Computed values

We ran RPBE//rev-vdW-DF2 on the reaction Ru(EtCp)2* → Ru(EtCp)* + (EtCp)* on Ru(0001) precovered with 7.5 CO per nm² (lateral cell area: 1.59 nm²) (remark: the clean surface's value is doubtful; DFT didn't follow the whole path) and found that its TS energy shift, covered minus clean surface, gas-referenced is 0.49 eV.